Calculated properties

N12-SX run on IrKSe2 (No. 166), (11-20) facet, 7.7 Å film (remark: doubtful: it includes the strain energy of another functional's geometry) finished: surface energy γ = 0.83 J m-2
DFT (PBEsol) run on IrRb4O4 (No. 87), (100) facet, 16.3 Å film (remark: not the ground state) finished: workfunction = 1.57 eV
hybrid DFT (HSE06) run on AlScY2O6 (No. 14), (010) facet, 11.1 Å film finished: ionization potential (IP) = 7.03 eV
DFT (r2SCAN) run on NiCdC2O6 (No. 148), nickel-site platinum, 1 in 7 finished: a = 4.754 angstrom, c-axis lattice parameter = 15.72 angstrom, doped-site bond distance d_avg, averaged over the 6 nearest neighbours = 2.247 angstrom, relative change in volume per atom = 1.660 %
DFT (PBEsol) run on AlB2-type ZrB2 (P6/mmm), Rh substituting for Zr, 1 in 8 finished: substitution energy E_sub = 4.29 eV
r²SCAN+SOC run on Sn5Ge5Si2 (Pm), C substituting for Ge (next to 2 Ge and 2 Sn), 1 in 10 finished: DOS within ~0.4 eV of EF = 0.109 states/eV per atom
DFT (r2SCAN) run on Bi2AuAs (No. 160), bismuth-site tin (site 1 of 2), 7.14% Sn finished: a = 4.039 angstrom, c-axis lattice parameter = 22.23 angstrom, doped-site bond distance d_avg, averaged over the 6 nearest neighbours = 2.918 angstrom, relative change in volume per atom = -0.504 %
DFT (r2SCAN) run on LiPdH (P4/mmm) finished: volume per atom = 10.1 A^3/atom
DFT (r2SCAN) run on Au2Pd5Sb (No. 139), (100) facet, 4.1 Å film finished: surface energy γ = 1.34 J m-2
MS0 run on Ir2TiCaGe (No. 119), neutral iridium vacancy, 25-atom cell, from the pure elements (remark: doubtful: it includes the strain energy of another functional's geometry) finished: formation enthalpy = 2.31 eV
hybrid DFT (HSE06) run on In2Ti8N4SeS (No. 44) (remark: doubtful: it includes the strain energy of another functional's geometry) finished: formation energy per atom = -1.36 eV/atom
r²SCAN+D3(BJ)-ATM+SOC run on Hf2TaMoSi2 (Pmc21), (010) surface, 16.5 Å film (remark: doubtful: it includes the strain energy of another functional's geometry) finished: surface energy γ = 2.97 J m-2
DFT (r2SCAN) run on Ta2CN (No. 187), neutral boron at an interstitial site, 32-atom cell finished: largest displacement magnitude among host-lattice atoms = 0.077 angstrom
hybrid DFT (HSE06) run on RuFeIrSi (F-43m), (110) surface, 6.2 Å film finished: computed energy gap = 0.00 eV
DFT (PBEsol) run on InPt8 (No. 139) finished: lowest zone-center optical phonon frequency (negative if imaginary) = 95.62 cm^-1
DFT (r2SCAN) run on AlAu2Ti, slab cut parallel to the (110) plane, about 9 Å thick, with Ga for the outermost Al finished: DOS within ~0.2 eV of EF = 0.544 states/eV per atom, spin polarization near EF = 35.37 %, maximum spin magnetic moment on a single atom = 1.081 μ_B